Formula, Case, Theory, Remark, "Arrhenius activation energy Ea,des for desorption of the intact molecule, T = 250 °C [eV]", "150 °C rate constant for desorption as the intact molecule, as log10(k/s⁻¹)", "250 °C rate constant for desorption as the intact molecule, as log10(k/s⁻¹)", "350 °C rate constant for desorption as the intact molecule, as log10(k/s⁻¹)", "450 °C rate constant for desorption as the intact molecule, as log10(k/s⁻¹)"
amorphous HfO2 with 6.7 OH per nm², "octylphosphonic acid adsorbed, 2.39 nm² cell", transition-state theory on rev-vdW-DF2//r2SCAN+rVV10, not checked against measurements; one patch of a glass that a learned potential made, 2.03, -2.0, 2.7, 5.8, 8.0